Calculated properties

| Compound | Symmetry | Functional | Remark | Result |
|---|---|---|---|---|
| monoclinic Bi4Te5S | #8 | r2SCAN+rVV10 | - | minimum anti-site pair energy 1.16 eV |
| monoclinic Y7Ni4SbF32 | #8 | r2SCAN+U | the magnetic order is undecided | magnetization M 0.00 Bohr magnetons per atom |
| (1 1 2) orthorhombic Hf2Cu2Ga3 surface | #63 | r²SCAN | on (112), with the saddle 0.40 eV below the gas | energy barrier for dissociating gaseous NH3 on the surface (r²SCAN) 0.00 eV |
| rhombohedral Zr26SnO54 | #166 | r²SCAN | - | magnetization M 0.00 Bohr magnetons per atom |